Simulation summary

1. Sm3Fe9Ge9Si in Cm, #8: PBE (remark: 4f levels left out) calculated lowest unoccupied minus highest occupied band energy on the Brillouin-zone sampling grid (can exceed the band gap, 0 if smaller than 0.1 eV) 0.00 eV
2. In2TeSe, 2D sheet: HSE06 calculated energy gap 2.31 eV